| Compound | Case | Theory | Remark | Initial-state In 1s core-level shift (CLS) from the mean In binding energy in the defect-free film [eV] | In 1s binding energy shift without final-state effects, relative to the same atom in the absence of the defect [eV] |
|---|---|---|---|---|---|
| low-density a-InGaZnO₄ (ρ = 5.53 g/cm³) | In atom (bonded to 6 O; 3.80 Å from the defect) at an O vacancy holding one H (charge -1; as H on metal; the missing O was bonded to 3 In and 1 Ga; nearest metals Ga at 1.9 Å, In at 2.6 Å, In at 2.7 Å, In at 3.1 Å and Ga at 3.2 Å) | r2SCAN | not checked against measurements; a learned potential made the glass; metals trap two of the electrons, and in HSE06 such forms are almost never as stable as charge +1; includes a lasting rearrangement of the glass; without the cell's charged background, about 0.2 eV higher per unit of positive charge; with the core hole its sign may differ | -0.13 | -0.05 |